Simulation summary

Within a mean-field microkinetic model on RPBE//rev-vdW-DF2 (worse than guessing on published processes), thermal Co(Me-amd)2–SiH4–H2 ALD of CoSi2 onto a CoSi2(110) slab terminated by both Co and Si (doses: 10 Pa for 2 s then 100 Pa for 10 s then 100 Pa for 10 s, with 5 s purges, Me-amd: N,N'-dimethylacetamidinate) (remark: this model missed its lab check; the model has no sink for the precursor's carbon, so any that stays limits growth; no growth of CoSi2; that may be false, as this functional puts deposition too far uphill) is found to have a net Co growth per cycle (200 °C) of 0.00 atoms/nm², a net Si growth per cycle (200 °C) of 0.00 atoms/nm², a net Co growth per cycle (300 °C) of 0.00 atoms/nm², a net Si growth per cycle (300 °C) of 0.00 atoms/nm², a net Co growth per cycle (400 °C) of 0.00 atoms/nm² and a net Si growth per cycle (400 °C) of 0.00 atoms/nm².